Ta6CrRu [I4/mmm], (100) surface, 4.5 Å film by vdW-DF-cx → density of states within about 0.2 eV of the Fermi energy 1.388 states/eV per atom
monoclinic Mn$_{2}$Ni$_{4}$Zn$_{3}$ [C2/m], (100) facet, 11.2 Å film by HSE06 hybrid DFT → calculated electronic band gap 0.00 eV
YRu2Ge2 [I4/mmm], (100) surface, 4.2 Å film by HSE06 hybrid DFT (remark: doubtful: it includes the strain energy of another functional's geometry) → surface energy σ 2.06 J/m^2
trigonal TlIrCrO$_{6}$ [P312], neutral F interstitial, 27-atom cell by r2SCAN-L (remark: doubtful) → density of states within about 0.4 eV of the Fermi energy 0.524 states/eV per atom, spin polarization around the Fermi energy 31.27 %, net spin magnetization integrated over the cell 1.672 μB, highest spin moment of any atom 1.833 μB